| compound | symmetry | theory | mean width of the phonons, as a share of their frequency, at 300 K by the Boltzmann equation in r2SCAN [%] |
|---|---|---|---|
| LiGa₆Si | Cmc2₁, #36 | Boltzmann equation in r2SCAN+rVV10 | 8.92 |